First-principles data

Crystal, Case, Theory, Remark, Binding energy relative to separate adsorbed clusters of 3 and 3 atoms (positive if bound) [eV]
Ni_6/β-Mo2N(001) (bare surface), "lowest-energy geometry found, no chemical reaction with the support", DFT-PBEsol, the same calculation in r2SCAN+rVV10 missed its lab check; rests on an intact structure that is metastable against reacting with the surface, 0.00
Pd_6 on bare β-Mo2N-type tetragonal W2N(001), "lowest-energy geometry found, no chemical reaction with the support", r2SCAN+rVV10, "this method missed its lab check; rests on an intact structure that is metastable against reacting with the surface; the slab's magnetism may be an artefact; the surface is metastable, as it has a lower form; the flat form isn't level", 0.70